Q: What does r2SCAN+rVV10 give for a free-standing (111) film of 5 cation layers cut from cubic P-43m HfO2 (with 2 × (O replaced by 2 F) on each face per 44 Å² cell) (remark: not checked against measurements; the film left that phase as it relaxed, and what it became depends on the search)?
A: The spacing between cation layers 1 and 2 (counted from the surface, mean of both faces) is 3.114 Å and the spacing between cation layers 2 and 3 (counted from the surface, mean of both faces) is 3.113 Å.